{"formula": "SrGe₂Se₃", "sg": "P3̄m1", "xc": "PET-OMat-S (machine-learned potential)", "K0 [GPa]": 50}
{"formula": "LiNi₂IO₆", "sg": "R3", "xc": "r²SCAN", "volume [Å³ per atom]": 10}
{"formula": "RuRh₃Pt₄", "sg": "P4/mmm", "xc": "HSE", "enthalpy of formation [eV per atom]": 0.1}
{"formula": "Rb2SiCl6", "sg": "Fm-3m", "xc": "WC", "theoretical Eg^dir [eV]": 2.964}